First-principles data

We ran PET-OMAD-S (machine-learned potential) on HfZrN2 (P3m1) and found that its B_0 is 254 GPa.
We ran SevenNet-l3i5 (machine-learned potential) on MgCd2Zn2HgO6 (Cm) and found that its B_0 is 102 GPa.
When SnSi2Ge3 (P3m1, No. 156) is calculated with SevenNet-l3i5 (machine-learned potential), the B_0 is 66 GPa.
We ran DFT-PBE on ordered Sc0.5Al0.5N (P4/mmm, No. 123) and found that its B_0 is 212 GPa.
When SnCdSiGeO7 (P1, No. 1) is calculated with MACE-MPA-0 (machine-learned potential), the B_0 is 134 GPa.
When NiAg2Al5 (Pmm2) is calculated with EAM (force field) (remark: doubtful: it relaxed to a cell whose proportions differ from the given one's by over 8%), the B_0 is 105 GPa.
When ordered In2S2.5Se0.5 (C2, No. 5) is calculated with DFT-PBE, the B_0 is 64 GPa.
When ordered Zn0.5Cd0.5Se0.5S0.25Te0.25 (Pmm2, No. 25) is calculated with Stillinger-Weber (force field), the B_0 is 63 GPa.
We ran DFT-PBEsol on the Co-Ni-Cu compound CoNi2Cu (Pmm2, No. 25) and found that its B_0 is 211 GPa.
We ran MACE-MPA-0 (machine-learned potential) on ordered La2Hf0.5Zr1.5O7 (R-3m, No. 166) and found that its B_0 is 166 GPa.
We ran EAM (force field) on the Pt-Au-Ag compound PtAu3Ag (P1, No. 1) and found that its B_0 is 153 GPa.
We ran PET-OMAD-S (machine-learned potential) on ordered AgBr0.75Cl0.25 (Pm-3m, No. 221) and found that its B_0 is 51 GPa.
We ran MACE-MPA-0 (machine-learned potential) on ZnSiO3 (C2/m) and found that its B_0 is 166 GPa. Experimentally, ZnSiO3 (ilmenite) has a bulk modulus of 216 GPa (K' assumed 4, static compression XRD).
When Pd2TeS3 (P21) is calculated with MACE-MPA-0 (machine-learned potential), the B_0 is 82 GPa.
When Li8PNH2 (I-4, No. 82) is calculated with DFT-PBEsol, the B_0 is 37 GPa.
When the molybdenum cobalt silicide MoCoSi (Pnma, No. 62) is calculated with MACE-MPA-0 (machine-learned potential), the B_0 is 269 GPa.